Simulation summary

hybrid DFT (HSE06) predicts that interstitial O in wurtzite GaN (space group P63mc) (charge -1, spin 1/2, about Cs symmetry, nucleus: Ga with 5 N at 1.97 to 2.27 Å, 2.27 Å from the atom with the most spin) (remark: this charge is never the stable one) has a ⁶⁹Ga quadrupole coupling constant of 11.7 MHz, an EFG asymmetry parameter η of 0.38, a site spin magnetisation (Voronoi-cell integration) of 0.007 electrons, a site-projected net spin of s character (PAW sphere) of -0.005 electrons, a net p-electron spin within the atom's projector augmented-wave sphere of -0.001 electrons and an atomic d spin population ρd (PAW sphere) of 0.011 electrons.